Simulation summary

HSE06 (partly with r²SCAN force constants) + T-matrix and Boltzmann transport gives Mo at the C position in zinc-blende SiC (Mo relaxes away from the ideal site, net defect charge +2, phonon scattering by carriers not included) (remark: the same calculation in r2SCAN missed its lab check on dopants that give free carriers; the defect's scattering is probably a little low; may not be converged in the phonon mesh; from a small supercell, whose images affect the defect strongly) a lattice thermal conductivity at 300 K (1e17 defects/cm³) of 536 W/(m K), a lattice thermal conductivity at 300 K (1e18 defects/cm³) of 499 W/(m K), a lattice thermal conductivity at 300 K (1e19 defects/cm³) of 359 W/(m K) and a lattice thermal conductivity at 300 K (1e20 defects/cm³) of 159 W/(m K).